First-principles data

With DFT (r2SCAN), we obtain for BAs (F$\bar{4}$3m, #216) ((100) biaxial tension, equal in-plane strains, zero out-of-plane normal stress) a mean in-plane true stress (at 24% biaxial strain) of 30.1 GPa, a mean in-plane true stress (at 26% biaxial strain) of 30.0 GPa and a mean in-plane true stress (at 28% biaxial strain) of 29.3 GPa.